First-principles data

GaAs, Ga vacancy, charge 0, spin 3/2, about C3v symmetry, nucleus: As with 3 Ga at 2.45 to 2.46 Å, 3.85 Å from the atom with the most spin, mean of 3 alike | DD-PBE0 on HSE06 geometries (remark: the isotropic part lacks core polarization) | Fermi contact hyperfine constant of ⁷⁵As 108 MHz | ⁷⁵As anisotropic HFCC (A∥ − A_iso)/2 36.0 MHz